Compound & Theory & Br···H distance for the cleaved bond in the product [Å] & Mayer bond order (MBO) of the cleaved Br–H bond in the product & Interatomic distance R(Rh-Br) of the newly created bond in the product [Å] & Mayer bond order of the product's new rhodium–bromine bond & Interatomic distance R(Rh-H) of the newly created bond in the product [Å] & Mayer bond order of the product's new rhodium–hydrogen bond \\
\hline
the gas-phase oxidative addition Rh(EtCp)(CO) + HBr → RhH(EtCp)Br(CO) & ωB97X-D3(BJ) & 2.75 & 0.00 & 2.45 & 0.84 & 1.54 & 0.85 \\